TlBi (Pm-3m)
functional: r2SCAN
calculated band gap: 0.00 eV